Computed values

Formula  System  Theory  Remark  ¹⁷O C_Q [MHz]  Asymmetry parameter η of the electric field gradient tensor
amorphous InGaZnO4 generated with a cooling rate of 3 K/ps  O atom (neighbours Ga at 1.90 Å (which has 4 O), Ga at 1.98 Å (5 O), In at 2.20 Å (5 O), In at 2.23 Å (5 O); 2.24 Å from the defect) at an O vacancy (charge +2; the missing O was bonded to 3 In; nearest metals In at 1.9 Å, In at 2.3 Å, In at 2.3 Å, Ga at 3.0 Å and Ga at 3.5 Å)  LAK on r2SCAN geometries  such values missed their lab check; a learned potential made the glass  -2.19  0.30